Compound & Symmetry & Case & Functional & Remark & Conduction-band effective mass [m₀] \\
\hline
ScCu3Se3 (scandium copper selenide) & #148 & - & vdW-DF & - & 1.10 \\
Si6GeC5 & #157 & biaxial ε_∥ = -2%, (0001) plane & PBE & - & 0.35 \\
PbCaZr2O6 & P4/mmm & - & PBEsol & doubtful & 0.69 \\
Zn2Ge2AsP3 & #5 & - & PBE & - & 0.07 \\
Ti3N2O3 & #36 & biaxial ε_∥ = +0.8%, (001) plane & AM05 & - & 1.41 \\
Na2CsScF6 (sodium cesium scandium fluoride) & #87 & - & LDA & - & 0.58 \\
MgCd2Se3 (magnesium cadmium selenide) & #4 & +0.5% [010] uniaxial strain & PBEsol & doubtful: it relaxed to a cell whose proportions differ from the given one's by over 8% & 0.11 \\
BaCaTi2O6 & Pm & - & PW91 & - & 0.75 \\
GeSi7C8 & P3m1 & - & PBEsol & - & 0.36 \\
Ca2TiSnO6 (calcium titanium tin oxide) & #123 & external pressure of 6 GPa & PBE & - & 0.63 \\
LaNbO4 (lanthanum niobium oxide) & #115 & - & r²SCAN & doubtful & 0.73 \\
Ga7YP8 (gallium yttrium phosphide) & #156 & - & PBE & doubtful & 0.73 \\
BaTeF6 & Fdd2 & -1% uniaxial strain along [010] & optB88-vdW & - & 3.50 \\
TaNbSb2O10 & #6 & biaxial ε_∥ = -0.75%, (100) plane & PBEsol & - & 0.53 \\
Mg3SSe2 & #156 & - & PBE & - & 0.21 \\
Sn2SiGeO8 & Cmmm & at 8 GPa & PBEsol & - & 0.25 \\
TiSiC2 & #186 & biaxial ε_∥ = +3%, (0001) plane & LDA & - & 0.42 \\
In3PAs2 & #119 & - & LAK & - & 0.04 \\
InSc3N4 & Pmm2 & +1% biaxial strain in the (001) plane & PBE & doubtful & 0.38 \\
GaAl2N3 (gallium aluminum nitride) & #21 & external pressure of 2.5 GPa & PBEsol & - & 0.38 \\
MgZnO2 & Pm & +2.25% shear strain between [001] and [010] & GLLB-SC & - & 0.34 \\
WGe3O8 & #5 & - & r²SCAN & - & 0.72 \\
CuInBr4 (copper indium bromide) & #12 & - & SCAN & - & 0.43 \\
BN & #187 & biaxial ε_∥ = +3%, (0001) plane & LDA (VWN) & doubtful: the k-points may have missed a band edge, or a crossing of bands & 0.82 \\
Ba2H3NO6 & #189 & lattice parameters set to Sr2H3NO6 values & r²SCAN & - & 3.56 \\
HgTiO3 & R-3c & +2% uniaxial strain along [1-100] & PBE & - & 0.44 \\
Ge3Si3N8 & #6 & biaxial ε_∥ = +2.25%, (001) plane & revPBE & - & 0.41 \\
SrAl2TiO6 & P4/mmm & - & r²SCAN & - & 0.98 \\
In2Ga3P4As & #44 & +1.6% biaxial strain parallel to (010), zero out-of-plane strain & revPBE & - & 0.05 \\
Sb2Si2O7 & #227 & - & PBEsol & - & 0.38 \\
In3Al3PAs5 & #156 & - & r²SCAN & - & 0.10 \\
GeSi2N4 & #6 & biaxial ε_∥ = +1.6%, (001) plane & PBE & - & 0.39 \\